Computed values

Al10 Nb1 Ni2 Ta1 Ti2 (No. 139); r²SCAN; density 5.186 g/cm³; ⟨dNN⟩ 2.679 Å; lattice parameter a 5.362 Å; c 16.86 Å; average nearest-neighbor distance at the 12-coordinate Ni site 2.737 Å
Na3InCl6 (sodium indium chloride) (No. 146), under 1 GPa pressure; GGA-PBEsol; theoretical minimum direct energy gap 3.767 eV